{"compound": "cubic lanthanum tin silicide (La₁₂SnSi₆)", "space_group": "Im-3", "method": "DFT (r2SCAN)", "11 component of the elastic stiffness tensor in Voigt notation [GPa]": 73.4, "12 component of the elastic stiffness tensor in Voigt notation [GPa]": 26.1, "44 component of the elastic stiffness tensor in Voigt notation [GPa]": 5.3}
{"compound": "triclinic C₁₀H₁₆CdN₂O₄S₄", "space_group": "P-1", "method": "r2SCAN+rVV10", "44 component of the elastic stiffness tensor in Voigt notation [GPa]": 5.8, "55 component of the elastic stiffness tensor in Voigt notation [GPa]": 8.1, "66 component of the elastic stiffness tensor in Voigt notation [GPa]": 5.7, "14 component of the elastic stiffness tensor in Voigt notation [GPa]": 2.2, "15 component of the elastic stiffness tensor in Voigt notation [GPa]": 0.4, "16 component of the elastic stiffness tensor in Voigt notation [GPa]": 2.1}
{"compound": "orthorhombic intermetallic Ti₃CrCo₂", "space_group": "Cmmm", "method": "DFT (r2SCAN)", "11 component of the elastic stiffness tensor in Voigt notation [GPa]": 231, "12 component of the elastic stiffness tensor in Voigt notation [GPa]": 82.9, "13 component of the elastic stiffness tensor in Voigt notation [GPa]": 86.4, "22 component of the elastic stiffness tensor in Voigt notation [GPa]": 218, "23 component of the elastic stiffness tensor in Voigt notation [GPa]": 75.5, "33 component of the elastic stiffness tensor in Voigt notation [GPa]": 262}
{"compound": "tetragonal intermetallic Ti₂CoPd", "space_group": "P4/mmm", "method": "DFT (r2SCAN)", "11 component of the elastic stiffness tensor in Voigt notation [GPa]": 201, "12 component of the elastic stiffness tensor in Voigt notation [GPa]": 130, "13 component of the elastic stiffness tensor in Voigt notation [GPa]": 139, "33 component of the elastic stiffness tensor in Voigt notation [GPa]": 216, "44 component of the elastic stiffness tensor in Voigt notation [GPa]": 68.2, "66 component of the elastic stiffness tensor in Voigt notation [GPa]": 63.1}